DFT results

Compound  Space group  Method  Result
tetragonal Nb₄CaO₆  No. 123  r2SCAN meta-GGA  B0 202 GPa
monoclinic Mn₃Tl₂Br₈  No. 12  HSE06 hybrid DFT  calculated Eg (direct) 4.38 eV; calculated fundamental gap including spin–orbit effects 4.05 eV